Simulation summary

the learned potential PET-MAD, at its own relaxed structure and not DFT's predicts that InNbO₃ (space group Pca2₁) has a volume in a learned potential, at its own relaxed structure of 15.01 Å³ per atom, a formation energy in a learned potential, at its own relaxed structures of -2.330 eV per atom and an energy above rivals in a learned potential, at its own relaxed structures of 22 meV per atom.

DFT-r2SCAN predicts that the (100) surface of orthorhombic CaCl2 (space group Pnnm) (remark: perhaps lowered by a distortion) has a surface energy of 0.32 J/m².

DFT-r2SCAN gives Fe₂CuBe₂Al (space group P4/mmm) a largest atomic moment of 2.51 μB, a magnetisation of 0.00 T, a size of the spin polarisation at Fermi level of 0.00 % and a lead of parallel spins over the best other order of -48 meV per magnetic atom.

DFT-r2SCAN gives MnCoNiAl (space group Pmmm) a volume of 11.8 Å³ per atom.

r2SCAN+rVV10 predicts that IrMo₃Te₅ (space group P1̄) has a formation energy of -0.27 eV per atom.

DFT-HSE06 gives inverse perovskite Ca₃SnO a calculated least direct gap of 0.37 eV.

DFT-PBEsol gives Ti3Mn2H2 (space group I4/mmm) a volume of 10.3 Å³ per atom.

r2SCAN+rVV10 gives Ru3As2 (space group P21/m) a magnetic moment of 0.00 μB per atom.